Calculated properties

LiAl3CO3 in Cmc21 | r2SCAN meta-GGA | net moment 0.00 μB/atom
thallium titanium sulfide Tl2TiS3 in #63 | r2SCAN+rVV10 | density 5.98 g/cm³ | energy above competing phases 21 meV/atom | cohesive energy 4.12 eV/atom